r2SCAN+rVV10 gives Ga4SnSb2Te [I-4] a calculated minimum direct band gap of 0.33 eV.